Simulation summary

Crystal	Symmetry	System	Theory	Result
Ca4Cl3FAt4	I-42m	-	rVV10	volume 30.2 A^3/atom
RuCo3	R-3m	-	HSE06	calculated electronic band gap 0.00 eV
TiIrCu4	F-43m	-	HSE06	mean density of states in a window of roughly ±0.2 eV centred on EF 0.661 states/eV per atom
SrCa2Al	P4/mmm	-	r²SCAN	300 K lattice-scattering resistivity in the basal plane 30.98 uOhm cm; phonon resistivity ρph parallel to c at T = 300 K 19.16 uOhm cm; dimensionless electron–phonon coupling λel-ph 0.325; average distance an electron travels between collisions at 300 K 7.186 nm
CuSiP2	P-4m2	-	r²SCAN	resistivity ρ at 300 K 26.2 uOhm cm
Ti3Pt3Ge2C	I-4m2	-	TASK	directional harmonic mean hole mass ⟨1/mh*⟩⁻¹ 0.506 m_e
InAl3P2As2	R3m	+1% biaxial strain in the (0001) plane	r²SCAN+D3(BJ)-ATM	average ε∞ 8.362; zero-frequency electronic refractive index (directional average) 2.892; birefringence (ne − no) 0.001
Al3BN4	P-43m	-	HSE06	lowest optical-branch frequency at the BZ center (negative for an imaginary mode) 348.5 1/cm
Cs2AcLaS3O	Pm	-	r²SCAN	average electron effective mass 0.64 m_e
RbKCaH4	I4mm	-	GGA-PBEsol	volume 19.8 A^3/atom
Pb5S2Se2Te	R3m	-1% uniaxial strain along [0001]	r²SCAN	calculated electronic band gap 0.68 eV
Ta3NbCr2	P4/mmm	-	GGA-PBEsol	volume 15.4 A^3/atom